[DFT (PBEsol)] In3NAsSb in Imm2, C substituting for N, 1 in 5 (remark: doubtful: it relaxed to a cell whose proportions differ from the given one's by over 8%): density of states within about 0.4 eV of the Fermi level = 0.238 states/eV per atom